Simulation summary

We ran LDA on BiScPbSrO6 (space group R3) (remark: doubtful: it includes the strain energy of another functional's geometry) and found that its ΔE_mix vs. R-3 Sr2ScBiO6 and R-3 Pb2ScBiO6 is -2.579 meV atom⁻¹.